- InGaZnO₄ in the amorphous state, O atom (of a hydroxyl; neighbours Ga at 1.96 Å (which has 4 O), Zn at 2.03 Å (4 O), Zn at 2.32 Å (4 O); H at 0.974 Å; 0.97 Å from the defect) at an O vacancy holding two H (charge +2; as one H on metal and a hydroxyl; the missing O was bonded to 1 Ga and 3 Zn; nearest metals Zn at 1.8 Å, Zn at 1.9 Å, Zn at 2.7 Å, Ga at 3.1 Å and In at 3.4 Å): r²SCAN (remark: such values missed their lab check; a learned potential made the glass; the sign means little, as η is near 1) ¹⁷O quadrupolar coupling constant C_Q -5.33 MHz, EFG asymmetry parameter η 0.92